At the DFT-HSE06 level, Ag2GeMgS4 (I-4, #82) (remark: with a line 96% as strong at 383 cm⁻¹) shows a frequency ω of the mode with the highest IR intensity at the HSE06 level of 332 cm^-1.
At the DFT-HSE06 level, BaF6Ni2 (Pnma, #62) (remark: with a line 91% as strong at 305 cm⁻¹) shows a frequency ω of the mode with the highest IR intensity at the HSE06 level of 273 cm^-1.